Within PBEsol, NiCuAl₂ (Imm2) is found to have a ΔEf of -0.3 eV per atom.

ordered Mo₀.₅W₀.₅Te₂ (P1̄) was studied in rVV10, where its unit-cell parameter a equals 3.598 Å, its cell length b equals 6.235 Å and its lattice parameter c equals 14.68 Å.

A sheet of WMoSe3Te (Pmc21) (2 layers) was studied in PBE+D3(BJ), where its computed VBM–CBM gap equals 1.0 eV.

Within PBEsol, a neutral As vacancy in a sheet of GeAsSe (24-atom cell) (remark: doubtful) is found to have a workfunction of 4.6 eV.

Within RPBE, a substitutional cadmium impurity at the gallium site (CdGa) in ordered Al₁.₅Ga₀.₅O₃ (R3) (1 in 4) (remark: doubtful: a missing or small moment may come from starting with too little spin, or none) is found to have a total spin moment per cell of 0.000 μ_B and a largest single-site spin moment (m_max) of 0.000 μ_B.

A neutral zinc monovacancy (VZn) in ordered Cd₀.₅Zn₀.₅Te (P3m1) (36-atom cell, from the pure elements) was studied in r²SCAN, where its ΔEf equals 2.6 eV.

Within PBEsol, the ordered Zr₀.₅Ti₀.₅Si(1 0 0) surface (Pmn2₁) (3.7 Å film) is found to have a γ_surf of 2.1 J m-2.

Within PET-OMat-S (machine-learned potential), a substitutional iron impurity at the nickel site (FeNi) in CaF2-type NiSi₂ (1 in 8) is found to have a ΔE_sub of -0.6 eV.

LuScSi2O7 (C2) was studied in PBEsol, where its average distance from Si to its 4 nearest neighbors equals 1.636 Å.

Within r²SCAN, the Lu₂Pd₂Pb(1 0 0) surface (P4/mbm) (11.5 Å film) is found to have a workfunction of 3.2 eV.

Within PBE, Ir₂PtNiSi₄ (Pm) is found to have an atomic volume of 14 Å3/atom.

Within r²SCAN, the alpha-Bi(0001) surface (15.5 Å film) is found to have a mean nearest-neighbour distance of 3.074 Å, a distance between the top and bottom atomic planes of the slab of 14.11 Å and a smallest interatomic separation of 3.072 Å.

Ti₂Ni₂GeSi (Pmn2₁) was studied in SevenNet-l3i5 (machine-learned potential), where its atomic volume equals 14 Å3/atom.

Neutral lithium at an interstitial site (Liᵢ) in InGaAl₄P₆ (C222) (24-atom cell, from the pure elements) was studied in PBE+D3(BJ) (remark: doubtful: it includes the strain energy of another functional's geometry), where its ΔEf equals 0.3 eV.

Within SevenNet-l3i5 (machine-learned potential), a neutral P vacancy in B2NP (R3m) (52-atom cell, from the pure elements) (remark: doubtful: it relaxed to a cell whose proportions differ from the given one's by over 8%) is found to have a ΔEf of -0.1 eV.

Within PBEsol, MgBC (P6̄m2) is found to have a density of states within about 0.4 eV of the Fermi energy of 0.166 states/eV per atom.